K₂S₅Sn₂ (C2/c), Cl_S (site 1 of 3), 1 in 20 | r2SCAN | ΔE_sub: 0.04 eV
Ca₂Ir₃PtSi₄ (C222), Fe_Ir (4-fold site), 1 in 9 | HSE06 | ΔE_sub: 2.50 eV